DFT results

optB88-vdW//r²SCAN+rVV10 run on amorphous HfO2 film surface with an areal OH density of 6.7/nm², reaction O-H* + MoO2Cl2 → O-MoO2Cl* + HCl at a full inhibitor layer of trimethoxy(propyl)silane (bound by Si(nPr)(OMe)3 + H* → SiC5H13O2* + CH4O; 2.5 per nm²), less one molecule per cell,, A = 1.19 nm² per cell (remark: not checked against measurements; an unconfirmed saddle; one patch of a glass that a learned potential made) finished: transition-state level, with the zero of energy at the separated reactants = -0.80 eV, activation barrier relative to the adsorbed state = 0.76 eV, ΔE‡ shift of the TS level by the inhibitor (inhibited − uninhibited, best site on each) = 0.17 eV
r²SCAN+rVV10 run on amorphous SiO2 film surface with an areal OH density of 4.1/nm², reaction O-H* + MoCl5 → O-MoCl4* + HCl at a full inhibitor layer of pivalic acid (bound by tBuCOOH + OH* → C5H9O2* + H2O; 2.8 per nm²), A = 1.45 nm² per cell (remark: not checked against measurements; one patch of a glass that a learned potential made; the slab has a lower form) finished: transition-state level, with the zero of energy at the separated reactants = 0.96 eV, activation barrier relative to the adsorbed state = 1.88 eV, ΔE‡ shift of the TS level by the inhibitor (inhibited − uninhibited, best site on each) = 1.37 eV, ΔE_rxn (separated reactants → adsorbed products) = -0.58 eV, reaction energy from the separated reactants to the separated products = -0.30 eV
optB88-vdW//r²SCAN+rVV10 run on amorphous Al2O3 film surface with an areal OH density of 7.2/nm², reaction MoCl5 → MoCl4* + Cl* at a full inhibitor layer of methanesulfonic acid (bound by MeSO3H + OH* → CH3SO3* + H2O; 3.6 per nm²), A = 1.11 nm² per cell (remark: not checked against measurements; one patch of a glass that a learned potential made; the slab has a lower form) finished: transition-state level, with the zero of energy at the separated reactants = 1.47 eV, activation barrier relative to the adsorbed state = 2.62 eV, ΔE‡ shift of the TS level by the inhibitor (inhibited − uninhibited, best site on each) = 3.05 eV
r²SCAN+rVV10 run on clean Cu(111) surface, reaction RuO4 → RuO3* + O* at a full inhibitor layer of acetylacetone (enol) (bound by Hacac → C5H7O2* + ½ H2; 2.7 per nm²), less one molecule per cell,, A = 1.48 nm² per cell (remark: not checked against measurements) finished: transition-state level, with the zero of energy at the separated reactants = -3.40 eV, activation barrier relative to the adsorbed state = 0.64 eV, ΔE‡ shift of the TS level by the inhibitor (inhibited − uninhibited, best site on each) = -0.59 eV, ΔE_rxn (separated reactants → adsorbed products) = -3.51 eV
optB88-vdW//r²SCAN+rVV10 run on amorphous Si3N4 surface with 4.3 NH2 nm⁻² and 4.3 NH nm⁻², reaction N-H* + Ru(EtCp)2 → N-Ru(EtCp)* + EtCpH (Ru(EtCp)2 = bis(ethylcyclopentadienyl)ruthenium) at a full inhibitor layer of 2,2,6,6-tetramethyl-3,5-heptanedione (enol) (bound by Hthd + NH2* → C11H19O2* + NH3; 1.7 per nm²), A = 1.16 nm² per cell (remark: not checked against measurements; from a constrained structure, not a true saddle; its edge-sharing tetrahedra may be unusually reactive; one patch of a glass that a learned potential made; the slab has a lower form) finished: transition-state level, with the zero of energy at the separated reactants = 7.29 eV, activation barrier relative to the adsorbed state = 8.37 eV, ΔE‡ shift of the TS level by the inhibitor (inhibited − uninhibited, best site on each) = 6.00 eV
optB88-vdW//r²SCAN+rVV10 run on bare TiN(100), reaction [C2H3O2]* + Mo(NtBu)2(NMe2)2 → NMe2* + [C2H3O2]Mo(NtBu)2(NMe2)* (Mo(NtBu)2(NMe2)2 = bis(tert-butylimido)bis(dimethylamido)molybdenum) at a full inhibitor layer of acetic acid (bound by AcOH → C2H3O2* + ½ H2; 5.6 per nm²), less one molecule per cell,, 1.78 nm² cell (remark: not checked against measurements; other bonds change too) finished: transition-state level, with the zero of energy at the separated reactants = 0.80 eV, activation barrier relative to the adsorbed state = 2.19 eV, ΔE_rxn (separated reactants → adsorbed products) = -0.37 eV
optB88-vdW//r²SCAN+rVV10 run on clean Ru(0001) surface, reaction [C2H5O]* + Hf(NEtMe)4 → NEtMe* + [C2H5O]Hf(NEtMe)3 (Hf(NEtMe)4 = tetrakis(ethylmethylamido)hafnium) at a full inhibitor layer of ethanol (bound by EtOH → C2H5O* + ½ H2; 5.7 per nm²), A = 1.57 nm² per cell (remark: not checked against measurements; an unconfirmed saddle) finished: transition-state level, with the zero of energy at the separated reactants = 1.36 eV, activation barrier relative to the adsorbed state = 2.30 eV
optB88-vdW//r²SCAN+rVV10 run on clean W(110) surface, reaction MoO2Cl2 → MoO2Cl* + Cl* at a full inhibitor layer of dichlorodimethylsilane (bound by SiMe2Cl2 → SiC2H6* + 2 Cl*; 2.0 per nm²), A = 1.48 nm² per cell (remark: not checked against measurements; the inhibitors move aside, over an unknown barrier) finished: transition-state level, with the zero of energy at the separated reactants = -2.61 eV, activation barrier relative to the adsorbed state = 0.06 eV, ΔE_rxn (separated reactants → adsorbed products) = -3.25 eV